DFT results

diamond cubic silicon, substitutional silver, charge -1, spin 1, about C3v symmetry, nucleus: Ag with 4 Si at 2.41 to 2.46 Å, part of the defect and with the most spin
functional: r²SCAN on HSE06 geometries
remark: the ground state is unsure
integrated spin magnetization in the atom's Voronoi volume: 0.304 electrons

4H-silicon carbide, boron-on-carbon substitution next to a nitrogen-on-carbon substitution, 4H polytype, charge +1, spin 1/2, on the hexagonal site of C and the quasi-cubic site of C, about C1 symmetry, nucleus: Si with 3 C at 1.87 to 1.90 Å and 1 B at 2.00 Å, 2.0 Å from the atom with the most spin
functional: HSE06 hybrid DFT
integrated spin magnetization in the atom's Voronoi volume: 0.099 electrons
site-projected net spin of s character (PAW sphere): 0.004 electrons
PAW-sphere p spin population of the atom: 0.058 electrons
d-orbital spin population in the atom's PAW sphere: 0.014 electrons

monoclinic hafnium oxide (P2$_{1}$/c), tungsten interstitial, charge -3, spin 1/2, about C1 symmetry, nucleus: Hf with 7 O at 2.10 to 2.27 Å and 1 W at 2.57 Å, 2.57 Å from the atom with the most spin
functional: PBEsol on HSE06 geometries
remark: this charge is never the stable one
integrated spin magnetization in the atom's Voronoi volume: 0.148 electrons

β-silicon nitride, chromium-on-silicon substitution, charge -2, spin 2, about Cs symmetry, nucleus: Si with 4 N at 1.64 to 1.76 Å, 3.08 Å from the atom with the most spin, mean of 2 alike
functional: PBEsol on HSE06 geometries
integrated spin magnetization in the atom's Voronoi volume: 0.026 electrons